compound	symmetry	case	functional	mean atomic volume [Å3/atom]
SnZnO$_3$	C2/m, No. 12	uniaxially strained by -3% along [001]	MACE-MPA-0 (machine-learned potential)	12.6